formula, system, theory, remark, result
an O vacancy in amorphous In-Ga-Zn oxide (In:Ga:Zn = 2:1:2), mean over samples, HISS + transition-state theory with r2SCAN prefactors, a learned potential made the glass; not checked against measurements, "log₁₀ D_eff (cm² s⁻¹) at 100 °C, accounting for trapping in charge state 0, with the Fermi level at the conduction-band minimum -24.0; log₁₀ D_eff (cm² s⁻¹) at 200 °C, accounting for trapping in charge state 0, with the Fermi level at the conduction-band minimum -19.1; log₁₀ D_eff (cm² s⁻¹) at 300 °C, accounting for trapping in charge state 0, with the Fermi level at the conduction-band minimum -16.0; log₁₀ D_eff (cm² s⁻¹) at 400 °C, accounting for trapping in charge state 0, with the Fermi level at the conduction-band minimum -13.8"
oxygen vacancy (V_O) in amorphous gallium zinc oxide with Ga:Zn = 1:1, "162-atom supercell, sample 8", r2SCAN + transition-state theory, a learned potential made the glass; not checked against measurements, "log10 D (cm²/s) at 100 °C, q = +2 -29.6; log10 D (cm²/s) at 200 °C, q = +2 -23.2; log10 D (cm²/s) at 300 °C, q = +2 -19.1; log10 D (cm²/s) at 400 °C, q = +2 -16.2"